Simulation summary

Q: What does r2SCAN give for Na7CN2 (space group C2/m)?
A: The plasma energy along the b direction is 4.70 eV.

Q: What does r²SCAN+rVV10 give for LiZr4S7 (space group P-3m1)?
A: The plasma energy along the b direction is 3.61 eV, the ωp,c is 0.15 eV and the ħω_p (largest principal component) is 3.61 eV.